Task: estimate the optB88-vdW//rev-vdW-DF2 result for Mo((CH3)3CN)2(CH3NCH2)(N(CH3)2) adsorbed on Mo(110) precovered with 24.0 B per nm² (periodic surface cell of 1.75 square nanometres) (remark: the same calculation in rev-vdW-DF2 missed its lab check on clean surfaces; the search may have missed a lower arrangement of the layer).
Answer: formation energy taking Mo(s), CH₄(g), NH₃(g) and H₂(g) as the reference states 6.59 eV and ΔΔE_ads vs. clean surface (positive = weaker binding) 1.34 eV

Q: What does optB88-vdW//rev-vdW-DF2 give for Ru(dmbd)(CO)2 adsorbed on Ru(0001) (dmbd: 2,3-dimethylbutadiene) (remark: the same calculation in rev-vdW-DF2 missed its lab check)?
A: The formation energy taking Ru(s), CH₄(g), H₂O(g) and H₂(g) as the reference states is 6.18 eV.

Q: What does r2SCAN+rVV10//rev-vdW-DF2 give for Rh(111) with adsorbed RhCl (remark: the same calculation in rev-vdW-DF2 missed its lab check; the slab's lower magnetic state isn't used)?
A: The formation energy E_f with respect to solid rhodium and gaseous HCl and H₂ is 0.11 eV.

Task: estimate the HISS result for the N_O defect in amorphous InGaZnO₄ with a low mass density of 5.24 g cm⁻³ (n-type limit (E_F at the CBM), chemical potentials set by ½N₂ and ½O₂, original first shell of the O site: Zn at 2.00 Å, In at 2.04 and 2.05 Å) (remark: a learned potential made the glass; not checked against measurements, and a related check on crystals missed; one site in one model).
Answer: E^f (q = +1) 5.36 eV and E^f (q = -1) 3.47 eV

Task: estimate the r2SCAN+rVV10//rev-vdW-DF2 result for SiH2Cl adsorbed on Si-terminated tetragonal MoSi2(112) precovered with 4.0 N(CH3)2 per nm² (periodic surface cell of 1.24 square nanometres) (remark: the same calculation in rev-vdW-DF2 missed its lab check on clean surfaces).
Answer: E_form (ref. SiH₄(g), HCl(g), H₂(g)) -1.30 eV

Task: estimate the RPBE//rev-vdW-DF2 result for surface-bound IrO(acac) on Ir(211) (acac: acetylacetonate) (remark: the same calculation in rev-vdW-DF2 missed its lab check).
Answer: formation energy taking Ir(s), CH₄(g), H₂O(g) and H₂(g) as the reference states 6.65 eV

Q: What does RPBE//rev-vdW-DF2 give for Al(CH3CH(CH2)CH3)(EtCp) adsorbed on Al/Ni-terminated NiAl(110) (remark: the same calculation in rev-vdW-DF2 missed its lab check)?
A: The formation energy E_f with respect to solid aluminum and gaseous CH₄ and H₂ is 11.14 eV.

Q: What does optB88-vdW//rev-vdW-DF2 give for TiHBr₃(ads) on Al₃Ti(110) with Al termination (remark: the same calculation in rev-vdW-DF2 missed its lab check)?
A: The formation energy E_f with respect to solid titanium and gaseous HBr and H₂ is -6.20 eV.

Task: estimate the optB88-vdW//rev-vdW-DF2 result for Ta(CH₃)(NH₃)Cl₂ adsorbed on the nitrogen-terminated (101̄1) face of epsilon-phase TaN (remark: the same calculation in rev-vdW-DF2 missed its lab check; some starts fell apart, so it may be short-lived).
Answer: formation energy (reference states: Ta(s), CH₄(g), HCl(g), NH₃(g), H₂(g)) -4.88 eV

Task: estimate the optB88-vdW//rev-vdW-DF2 result for RhH(PF₃)₃ on Al/Rh-terminated RhAl(110) (remark: the same calculation in rev-vdW-DF2 missed its lab check; some starts fell apart, so it may be short-lived).
Answer: formation energy taking Rh(s), HF(g), PH₃(g) and H₂(g) as the reference states -8.48 eV